## clean C54-type TiSi2(001) in comparison with amorphous SiO2 at a surface OH concentration of 4.1 per nm², initial uptake of tricarbonyl(trimethylenemethane)ruthenium after the inhibitor butanethiol (100 Pa; a full layer wherever it stays), precursor at 10 Pa
transition-state theory on optB88-vdW//r2SCAN+rVV10 (no better than guessing on published processes) results
remark: r2SCAN+rVV10 missed its lab check on sticking probabilities; first steps on ideal surfaces, not a film's selectivity; one patch of a glass that a learned potential made; the limits are for a further step that takes 1 s or no time; the reference surface relaxed to a lower form; the slab has a lower form; this approach missed its lab check on selectivity; uptake on TiSi2(001) is rough
lower limit of log10 of the uptake rate on TiSi2(001) over that on SiO2 (250 °C): -29.9
lower limit of log10 of the uptake rate on TiSi2(001) over that on SiO2 (350 °C): -25.1
upper limit of log10 of the uptake rate on TiSi2(001) over that on SiO2 (250 °C): -27.6
upper limit of log10 of the uptake rate on TiSi2(001) over that on SiO2 (350 °C): -21.2

## La adatom on LaSi2(112) (ThSi2-type, Si-terminated), ideal cut, lowest-energy termination
r2SCAN + transition-state theory with r2SCAN vibrations results
remark: this method missed its lab check on pure metals' adatoms; uses lower magnetic states in which it wasn't relaxed; this ideal face wouldn't be stable in equilibrium
log10 of the defect's own diffusion coefficient in cm²/s at 300 °C (across [-110]): -11.3
log10 of the surface mass-transport diffusivity δD in cm³/s at 100 °C (across [-110], stoichiometric crystal): -65.7
log10 of the surface mass-transport diffusivity δD in cm³/s at 300 °C (across [-110], stoichiometric crystal): -45.9
log10 of the surface mass-transport diffusivity δD in cm³/s at 400 °C (across [-110], stoichiometric crystal): -40.4

## reactant complex of the gas-phase abstraction Ir(EtCp)(chd) + CH3 → Ir(cyclo[CH2CHCHCHCHCH])(EtCp) + CH4, doublet; chd: 1,3-cyclohexadiene
r2SCAN-D4//ωB97X-D3(BJ) results
remark: not checked against measurements
enthalpy at 298 K relative to the separated reactants: -1.8 kJ/mol

## non-crystalline In–Ga–Zn oxide with [In]:[Ga]:[Zn] = 3:1:2, O atom (bonded to 2 In and 2 Zn; 2.63 Å from the defect) at an O vacancy (charge 0; the missing O was bonded to 2 In, 1 Ga and 1 Zn; nearest metals Ga at 1.5 Å, In at 1.9 Å, Zn at 2.0 Å, In at 2.6 Å and Ga at 3.0 Å)
DFT-r2SCAN results
remark: such values missed their lab check; a learned potential made the glass
quadrupole coupling C_Q of ¹⁷O: 2.91 MHz
field-gradient asymmetry η: 0.47

## hydrogen-covered Si(001)-(2×1) surface, apart from the reaction site, with one tin atom directly underneath that site, reaction Si2H6(g) → SiH3* + SiH3* (dissociative adsorption) at the two atoms of one dimer (bare Si and bare Si), 2.36 nm² cell
transition-state theory on rev-vdW-DF2//r2SCAN+rVV10 results
remark: r2SCAN+rVV10 missed its lab check on barriers
log10 of the rate constant of crossing the barrier in s⁻¹ (from the adsorbed state, 800 °C): 10.3
log10 of the rate constant of crossing the barrier in s⁻¹ (from the adsorbed state, 1000 °C): 10.7

## α-tungsten diphosphide, r2SCAN structure, axes b < c < a
PBEsol + Boltzmann transport with a constant mean free path results
remark: not checked against measurements
transverse orbital magnetoresistance Δρ/ρ (averaged over three axes, with field times mean free path at 100 T nm): 1.2 %
transverse orbital magnetoresistance Δρ/ρ (averaged over three axes, with field times mean free path at 1000 T nm): 53 %
longitudinal orbital magnetoresistance Δρ/ρ (averaged over three axes, with field times mean free path at 100 T nm): 0.55 %
longitudinal orbital magnetoresistance Δρ/ρ (averaged over three axes, with field times mean free path at 1000 T nm): 15 %

## beta-silicon nitride, boron-vacancy pair (B_Si–V_N), in its lowest form at each charge
DD-r2SCAN results
remark: not checked against measurements
relaxation volume (charge +2, Fermi level at the valence band top): -0.1 Å³
relaxation volume (charge +2, Fermi level at the conduction band bottom): 4.4 Å³
slope of the formation energy with tensile biaxial strain in the (001) plane (charge +2, Fermi level at the valence band top): -200 meV/%
slope of the formation energy with tensile strain under uniaxial stress along [100] (charge +2, Fermi level at the valence band top, minimum over orientations): -94 meV/%
slope of the formation energy with tensile strain under uniaxial stress along [100] (charge +2, Fermi level at the valence band top, maximum over orientations): -5 meV/%

## P21/c monoclinic phase of ZrO2 with Nd dopants at 12.5% of cation sites and charge-neutralizing O vacancies at 3.12% of sites, stress-free, one quasi-random Zr28Nd4O62 cell
HSE06 on r2SCAN+rVV10 geometries results
remark: not checked against measurements; the polar phase is strongly distorted
energy relative to the polar Pca21 phase: -24.1 meV per formula unit